Simulation summary

Crystal  Symmetry  System  Method  Computed electronic band gap [eV]  lab value
SiO2  P6222  -1% biaxial strain in the (10-10) plane  HSE06@PBE  7.56  unstrained SiO2 (quartz, P3121): band gap = 9.0 eV (approximate)